Computed values

| Formula | System | Method | Remark | Reduction energy of the stoichiometric interface (relative to O2 at 0 K, uncorrected) [eV per O removed] |
|---|---|---|---|---|
| short-circuited Mo(110)/ZrO2(001)/Mo(110) capacitor with a polar Pca2_1 film | 8 cation planes thick, bcc Mo strained to fit the film, abrupt single-domain model, polarization counted from cubic fluorite, with 1 O removed for each outermost cation at its top interface, polarized away from the top interface | r²SCAN+rVV10 | not checked against measurements; an energy is sensitive to the k-mesh; includes any change in the interface's reconstruction | 4.56 |
| orthorhombic (Pca2_1) Hf0.5Zr0.5O2(001) ferroelectric capacitor with N-terminated TiN(111) electrodes at zero bias | 8 cation planes thick, ordered alloy, rock-salt TiN strained to fit the film, abrupt single-domain model, polarization counted from cubic fluorite, with 1 O removed for each outermost cation at its top interface, polarized away from the top interface | PBEsol with a finer k-mesh on r²SCAN+rVV10 geometries | not checked against measurements; an electrode reconstructed in the reference capacitor; includes any change in the interface's reconstruction | 1.12 |